[GGA-PBEsol] Ta self-diffusion along the Σ11 (332)[1-10] symmetric tilt grain boundary in bcc Ta (remark: the same calculation in r2SCAN missed its lab check): vacancy formation energy of Ta = 1.65 eV, tantalum self-interstitial formation energy = 2.20 eV